{"formula": "Zn2SnGeAsSb3", "sg": "P1", "xc": "r2SCAN", "formation energy referenced to the C2 phases of Zn₂Sn₂AsSb₃ and Zn₂Ge₂AsSb₃ [meV per atom]": 5.659}